Simulation summary

| crystal | symmetry | case | functional | remark | result |
|---|---|---|---|---|---|
| gaseous Pt(O2CH) | - | name: (formato)platinum | binary-encounter-Bethe (BEB) theory on G0W0 levels//ωB97X-D3(BJ) | not checked against measurements | Maxwell-averaged electron ionisation rate coefficient ⟨σv⟩ at Te = 2 eV 5.5e-16 m³/s; Maxwell-averaged electron ionisation rate coefficient ⟨σv⟩ at Te = 3 eV 3.8e-15 m³/s; Maxwell-averaged electron ionisation rate coefficient ⟨σv⟩ at Te = 5 eV 2.1e-14 m³/s; Maxwell-averaged electron ionisation rate coefficient ⟨σv⟩ at Te = 10 eV 9.7e-14 m³/s |
| reaction of the HF₂⁻ anion with SiF₃–OSiH₃ (model compound for SiO₂) that cleaves the Si–O linkage in water | - | associative pathway, 4 additional explicit waters, etchant concentration 1 mol/L | B3LYP-D4/C-PCM | this method missed its lab check | G(top) − G(bottom) at 25 °C for the two points that set the ωB97M-V barrier 27.9 kJ mol⁻¹ |
| Si-O bond-breaking reaction between the SiON model cluster Si(OH)₃-OSi(NH₂)₃ and water in aqueous solution | - | pure water, 3 explicit water molecules added, associative alternative to the lowest pathway identified | r2SCAN-D4/SMD//B3LYP-D4 | this method missed its lab check | ΔG‡(25 °C, largest rise from reactants or any earlier minimum) 71.7 kJ mol⁻¹ |
| Na interstitial in a-HfSiO₄ | - | net charge +1, mean of the cells | DFT-r2SCAN | a learned potential made the glass | q_Bader(Na) at the starting point of migration 0.91 e; net spin moment at the initial site of the migration path 0.0 μB; nearest-neighbor distance of Na in the initial state of migration 2.23 Å; glass strain energy at the initial minimum of the migration path 0.29 eV |
| parallel bilayer of GaSe-type AlSe on PtSe2 in AbC CaaC stacking | - | site letters run upward, cations lowercase and anions uppercase, layers constrained to equal in-plane lattice constants | r2SCAN+rVV10 | not checked against measurements | energy relative to AbC AbbA stacking 68.09 meV per unit cell; spacing of the atomic planes bounding the van der Waals gap 3.902 Å; potential step (top vacuum minus bottom vacuum) 89.1 mV |
| a Ge vacancy near the interface of SiO2 on Si0.5Ge0.5(001) strained to Si | - | 4.9 Å into the Si0.5Ge0.5 from interface 1, at a site bonded to 2 Ge + 2 Si | HISS | one site in one model; the defect moves or rebonds away from this site; its rebonding leaves an atom further out short of a bond; not converged with the cell's size; the same calculation in HSE06 missed its lab check | -1/-2 CTL relative to the Si₀.₅Ge₀.₅ VBM 0.53 eV |
| monoclinic zirconium(IV) oxide | P2₁/c | N-on-O substitution complexed with a C-on-O substitution, charge 0, spin 1/2, on the O site with 4 Zr at a mean 2.21 Å and the O site with 3 Zr at a mean 2.09 Å, about C1 symmetry, nucleus: Zr with 5 O at 2.05 to 2.20 Å, 1 N at 2.11 Å and 1 C at 2.17 Å, 2.11 Å from the atom with the most spin | DD-PBE0 on HSE06 geometries | this charge is never the stable one | spin-up minus spin-down electron count in the atom's Voronoi cell 0.000 electrons |
| F_O in a-Ga₂O₃ | - | Ga–O bond distances of 1.86, 1.86 and 1.91 Å at this oxygen site before the defect is introduced | HISS | a learned potential made the glass; not checked against measurements; one site in one model | Fermi level, counted upwards from the conduction band minimum, at which the ion takes two electrons and parts into a neutral O vacancy and a distant ion (charge +1) -0.72 eV |
| beta-Si3N4 | P63/m | Si on N's site next to Si on N's site, in its lowest form at each charge | DFT-HSE06 | not checked against measurements | lowest principal value of the force dipole tensor at defect charge q = -2, Fermi level at the top of the valence band (positive when it dilates the crystal) 9.3 eV; median eigenvalue of Pij for q = -2 and EF = Ev (positive = lattice expansion) 41.9 eV; most positive principal value of the elastic dipole tensor for charge state -2, Fermi level pinned at the VBM (positive for an expansive defect) 55.4 eV |
| Ta (elemental tantalum) | Im-3m | interstitial chlorine atom at a ⟨100⟩-type edge dislocation, b = ⟨100⟩, line direction ⟨011⟩, slip plane (011), defect spacing of 9.3 Å along the line | DFT-PBEsol | - | bulk value of the shortest Cl bond length 2.22 Å; Löwdin partial charge of Cl in bulk material 0.55 e |
| the reaction CH3CH2OH* → CH3CHOH* + H* on Ru(0001) precovered with 2.0 CH2CHCHCH2 per nm² | - | 1.02 nm² cell | rev-vdW-DF2 | this method missed its lab check on clean surfaces' barriers | activation energy from the adsorbed reactant 0.74 eV; transition-state energy relative to the separately adsorbed products 0.94 eV |
| In3AlAs4 | P-43m | Be on Al's site, an ordered alloy, with the pure elements as reservoirs | DFT-HSE06 | not checked against measurements | formation energy ΔEf with the Fermi level at the center of the bandgap 1.16 eV; lowest-formation-energy charge state at midgap -1 e; defect formation energy at the valence band maximum (q = -1) 1.68 eV |
| HF-mediated Si-H bond rupture of SiH₃-H with H₃O⁺, in water | - | 3 extra explicit H2O, [preassociated etchant] = 1 M, direct route, no adduct | DLPNO-CCSD(T)/CBS//B3LYP-D4 plus ωB97M-V/SMD solvation | this method missed its lab check; the change with temperature is unreliable | log10 of the reaction rate per bond in 1/s from the Eyring equation at 80 °C with the preassociated etchant complex at 1 M -3.8 |
| Sn substituting for Al at the Σ5 (310)[001] symmetric tilt grain boundary in RhAl with the CsCl structure | - | solute concentration at the boundary of 1 atom/0.84 nm² | DFT-r2SCAN | not checked against measurements | change in Griffith work of interfacial separation per solute atom (Rice-Wang, negative if embrittling), solute kept at the site where cleavage finds it -0.02 eV; change in work of separation per unit area (solute left in its as-cleaved position) 0.00 J m⁻²; E(solute at its as-cleaved free-surface site) − E(solute substituted in bulk RhAl) -1.61 eV |
| hydrogenated silicon-rich silicon nitride (SRN, a-SiN:H, H atomic fraction 13%) represented by Si₅₂N₅₆H₁₆ | - | reaction Si-Si + HCl → Si-Cl + H-Si of one molecule with one Si-Si bond, at one representative 2.44 Å bond, attacked Si coordinated to 3 N and 1 Si, leaving Si coordinated to 3 N and 1 Si at 90°, 114° and 119° to that bond | rev-vdW-DF2 on r2SCAN+rVV10 geometries | barely checked against measurements; the glass is a bond-switching model; probably about 0.2 eV too low, to judge by coupled cluster on molecules | reaction barrier measured from the free molecule and the empty glass 3.69 eV; transition-state energy above the molecule's lowest state beside the bond 0.09 eV |
| SiH3(NMe2) adsorbed on fluorinated anatase TiO2(001), with 4.7 terminal F per nm² | - | coverage 0.78 per nm², intact | r2SCAN+rVV10 | the real surface's reconstruction is left out | deformation energy of the surface 1.18 eV; distortion energy of the adsorbate, E_dist,ads 2.37 eV; interaction term of the adsorption energy, with adsorbate and surface in their deformed geometries -4.98 eV; nonlocal dispersion component of E_ads -0.50 eV |
| the reactant complex of the gas-phase silylation Cu(iPr-amd) + Si2Cl6 → Cu(SiCl3) + SiCl3N(C(CH3)(NCH(CH3)2))(CH(CH3)2) | - | singlet; iPr-amd: N,N'-diisopropylacetamidinate | r2SCAN-D4//ωB97X-D3(BJ) | not checked against measurements | relative enthalpy at 298 K (vs. separated reactants) -139.1 kJ mol⁻¹ |
| alpha-quartz silicon(IV) oxide | P3₂21 | Tc-on-Si substitution, net spin moment: 3 μB for charge 0, 4 μB for charge -1 | DD-r2SCAN | such values missed their lab check | full width at half maximum of the emission band at 0 K for electron capture at charge 0 0.57 eV; FWHM at 0 K of the luminescence from hole capture by a centre of charge -1 0.63 eV |
| amorphous ternary oxide containing indium and gallium in a mole ratio of 1 to 5 | - | Ga atom (bonded to 5 O; 3.06 Å from the defect) at interstitial H (charge +1; as a hydroxyl; nearest metals Ga at 2.5 Å, In at 2.6 Å, Ga at 2.6 Å, Ga at 2.7 Å and In at 2.8 Å) | HSE06 on r2SCAN geometries | such values missed their lab check; a learned potential made the glass | ⁷¹Ga quadrupole coupling constant (C_Q) 22.1 MHz |
| O-enriched TiN(001)/monoclinic ZrO₂(010)/TiN(001) heterostructure (O excess of 5.5 nm⁻²) | - | La on Ti's site (0.6 Å outside the electrode's outer plane; nearest its centre are La at 0.0 Å, O at 2.2 Å and N at 2.3 Å) in a stack | PBEsol on r2SCAN geometries | atoms' shifts narrowly missed their lab check; one small model of the interface | initial-state Ti 2p BE shift due to the defect for the atom with the lower of 2 distinct values 3.4 Å from its center -0.09 eV; defect-induced Ti 2p XPS binding energy shift in the initial-state approximation for the one atom of the higher-valued of 2 types located 3.4 Å from the center of the defect 0.00 eV; defect-induced O 1s core-level binding-energy shift without final-state effects, for an individual atom 3.4 Å from the defect centre -0.13 eV |
| vacuum-separated Hf₀.₅Zr₀.₅O₂ (100) slab containing 5 cation planes and constructed from the tetragonal structure (space group P42/nmc) | - | clean slab, Hf and Zr on alternating planes, indexed to a 3.6 × 3.6 × 5.2 Å bulk cell | PBEsol on r2SCAN+rVV10 geometries | not checked against measurements; it may have no barrier to the lower form; only metastable | surface energy γ (mean of both faces) 1.5 J m⁻²; ΔE_tot w.r.t. the bulk P21/c phase 823.3 meV per cation; absolute value of the vacuum-level discontinuity across the film 0.00 eV |
| oxygen interstitial near the heterointerface of an amorphous HfO₂ film on amorphous InGaZn₄O₇ | - | 0.5 Å into the amorphous InGaZn4O7 from interface 1, bonded to 1 Ga + 1 In + 2 Zn at charge 0, bonded to 1 Ga + 1 In + 2 Zn at charge -2 | DFT-r2SCAN | one site in one model; includes a wider rearrangement of the stack; the defect moves or rebonds away from this site; the same calculation in HSE06 missed its lab check | disproportionation energy U_eff for 2 D^q → D^(q+1) + D^(q−1), q = -1 -0.11 eV |
| wurtzite GaN with Cr on 8.33% of the cation sites | - | stress-free, one quasi-random Ga44Cr4N48 cell, single domain | DFT-HSE06 | not checked against measurements | elastic constant C11 322 GPa; elastic constant C12 153 GPa; elastic constant C13 114 GPa; elastic constant C33 365 GPa; elastic constant C44 81 GPa |
| a-Y₂Si₂O₇ | - | one H2 molecule, at one cell's bottleneck, in a ring of 2 Y, 3 Si and 5 O atoms, centred 1.72 Å from the nearest atom of the undisturbed glass, closest contact H to O 2.18 Å | transition-state theory on r2SCAN+rVV10 | not checked against measurements; a learned potential made the glass; uncertain by an order of magnitude or more; a real film may be far more permeable | log₁₀ gas permeability in mol·m/(m²·s·Pa), that cell, dilute limit, 25 °C -34.4; log₁₀ gas permeability in mol·m/(m²·s·Pa), that cell, dilute limit, 200 °C -26.7; log₁₀ gas permeability in mol·m/(m²·s·Pa), that cell, dilute limit, 400 °C -22.8; log₁₀ gas permeability in mol·m/(m²·s·Pa), that cell, dilute limit, 900 °C -18.7 |
| a shorted capacitor of polar (Pca21) Hf0.5Zr0.5O2 (001) between O-ended RuO2(100) electrodes | - | 8 cation planes thick, ordered alloy, rutile RuO2 strained to fit the film, abrupt single-domain model, polarization counted from cubic fluorite, with 1/2 O removed and 1/2 F added for each outermost cation at its top interface, polarized toward the top interface, at the interface that the polarization points toward | r2SCAN+rVV10 | not checked against measurements; an electrode reconstructed; the film reconstructed here | distance between the film's outermost cation plane and the first electrode plane 1.33 Å; buckling Δz of the first electrode plane 0.42 Å; area-normalized Bader charge of the adjacent half-electrode -3.89 e/nm²; mean Bader charge on the outermost fluorine atoms of the film -0.74 e; mean Bader charge on the outermost oxygen atoms of the film -1.20 e; maximum height of the film's F atoms above its outermost cation plane 1.27 Å |
| reaction Hf(CH3O)(MeCp)2(CH3)* → Hf(cyclo[C(CH2)CHCHCHCH])(CH3O)(MeCp)(CH3)* + H* on Hf/N-terminated HfN(100) | - | - | harmonic transition-state theory on RPBE//rev-vdW-DF2 | the reactant is unbound in this method, so this means little | log10 of the rate constant of the forward reaction in s⁻¹ at 200 °C -1.7; log10 of the rate constant of the forward reaction in s⁻¹ at 300 °C 0.7; log10 of the rate constant of the forward reaction in s⁻¹ at 400 °C 2.3 |
| Ti-alloyed polar Pca2₁ Hf₀.₅Zr₀.₅O₂ with Ti on 12.5% of cation sites | - | (001) epitaxial film, 0% biaxial strain, alloy modeled by one Hf₁₄Zr₁₄Ti₄O₆₄ SQS, polarization reversal of 32 formula units along the lowest path found without constraints | DFT-PBEsol | not checked against measurements | polarization reversal barrier 33.1 meV per formula unit |
| amorphous ternary oxide containing indium and gallium in a mole ratio of 3 to 1 | - | O atom (bonded to 3 In and 1 Ga; 2.58 Å from the defect) at an O vacancy with one H 2.3 Å away (charge -1; as H on metal; the missing O was bonded to 3 In; the metals nearest to the vacant site are In at 1.3 Å, In at 2.0 Å, In at 2.5 Å, In at 3.7 Å and In at 3.8 Å) | HSE06 on r2SCAN geometries | such values missed their lab check; a learned potential made the glass; the structure isn't a minimum in HSE06; it may ionize in a larger cell; metals trap two of the electrons, and in HSE06 such forms are almost never as stable as charge +1 | electric quadrupole coupling constant C_Q of the O-17 nucleus 2.71 MHz |
| Ti(0001) with a terrace Cl coverage of 3.4 nm⁻² | - | etch step *TiCl2 + *Cl → TiCl3(g) (the Ti is an adatom, and takes Cl from the terrace), 1.19 nm² surface cell | RPBE//r2SCAN+rVV10 | not checked against measurements; its electronic state is in doubt; r2SCAN+rVV10's magnetism here may be an artefact | ETS − E_intermediate 0.54 eV; reverse barrier height referenced to an intermediate 0.18 eV |
| 4H-SiC(0001), with one OH on each top Si atom | - | reaction O-H* + SiH3(NiPr2) → O-SiH3* + HNiPr2 (first ligand exchange), 0.98 nm² cell | HSE06-D3(BJ)//r2SCAN+rVV10 | r2SCAN+rVV10 missed its lab check on barriers; a higher saddle may lie on the way; a lower path may exist; on the hexagonally stacked one of this polytype's two terraces | activation barrier from the adsorbed state 0.68 eV; apparent activation energy (TS relative to the separated reactants) 0.13 eV |
| fluorinated monoclinic HfO2(001), with 7.6 bridging F per nm² | - | surface Hf atom (bonded to 4 O and 2 F, and to O of the adsorbate; 1.0 Å below the adsorbate-free surface's top heavy atom) beside reacted hexafluoroacetylacetone (enol) (split into C5HF6O2 (on Hf) and H (on O)), coverage 0.95 per nm² | HSE06 ΔSCF on r2SCAN+rVV10 geometries | its lab check passed, but had no case like this; one of several forms of this termination; the surface is metastable, as it has a lower form; its calibration, in a metal, may not carry over; other products may be lower; less sure for a transition metal in a compound | Hf 4f7/2 core ionization energy (relative to the vacuum level of the surface with no adsorbate, calibrated using one experimental peak) 22.71 eV |
| bare Co(0001) | - | C atom (bonded to H, 2 C and Hf; one of 10 alike) of intact adsorbed HfCp2Cl2, coverage 1.19 per nm² | RPBE ΔSCF on r2SCAN+rVV10 geometries | not checked against measurements; the hole is probably overscreened in this small cell; a charge-transfer final state, so the main line may lie higher | core-level C 1s binding-energy shift (relative to C bonded to H, 2 C and Hf in gaseous HfCp2Cl2, after adding the adsorbate-free surface's work function) -0.61 eV |